Simulation summary

According to r2SCAN+rVV10 with independent particles and HSE06's gap, RbGeH3 (Pnma, no. 62) (gap: HSE06, wavelength: 589, thickness: 500) has a polarization anisotropy of the absorption onset of 0.16 eV, an abs. coeff. (589 nm) of 0.00 per μm, an electronic contribution to the relative permittivity at the independent-particle level of 3.62 and an Abbe number of 12.5.
According to r2SCAN+rVV10, the thorium hafnium bromide ThHfBr8 (C2, no. 5) has a cell volume per atom of 33 Å^3/atom.
According to r2SCAN+U, rutile-type CrO2 has a shear modulus of 118 GPa and a Young's modulus E of 306 GPa.
According to DFT (PBE), monoclinic Lu2O3 (C2/m) has a ρ_calc of 10.01 g cm⁻³, an energy relative to competing phases of 56 meV per atom and a crystal binding energy relative to isolated atoms of 7.01 eV atom⁻¹. As measured, Lu2O3 (Ia-3) has a density of 9423 kg/m³, or 9.423 g/cm³.
According to DFT (r2SCAN), Be4SiN4 (Pmm2, no. 25) has a formation energy per atom of -1.2 eV atom⁻¹.
At the r2SCAN+rVV10 level, the lanthanum yttrium sulfide LaYS3 (Pnma, no. 62) shows an energy required to release solid S of 2.70 eV atom⁻¹ and a weight loss as sulfur in the first decomposition step of 2.5 %.
According to r2SCAN+rVV10, Rb2LiAlF6 (R-3m) has a cell volume per atom of 13 Å^3/atom.
According to r2SCAN+rVV10, Ba2Fe2O5 (Pmna) has a net magnetization of 0.0 μ_B/atom.